First-principles data

Task: estimate the TASK on r²SCAN geometries result for BAs (F-43m) with Sn on 6.25% of the B sites (2.3×10²¹ cm⁻³) (periodic array of neutral dopants, at the undoped r2SCAN lattice, no spin-orbit coupling) (remark: not checked against measurements; the Fermi level is uncertain).
Answer: Fermi level above the conduction band edge 0.461 eV